{"formula": "Cd3Hg3SSe5", "sg": "P3m1", "case": "neutral S-on-Se antisite (site 1 of 5), 36-atom cell, from the pure elements", "xc": "PET-OMat-S (machine-learned potential)", "formation energy [eV]": 0.10}
{"formula": "Al2CO (11-20)", "sg": "P-6m2", "case": "8.6 Å thick", "xc": "DFT (PBEsol)", "electron affinity [eV]": 2.92}
{"formula": "SnSi2C3", "sg": "I-4m2", "case": "neutral interstitial carbon (C_i), 30-atom host supercell", "xc": "r2SCAN meta-GGA", "net spin moment of the cell [μB]": 1.926, "largest spin moment on one atom [μB]": 0.310}
{"formula": "LiO", "sg": "P-62m", "xc": "DFT (PBEsol)", "lattice constant a [Å]": 5.325, "lattice constant c [Å]": 3.935}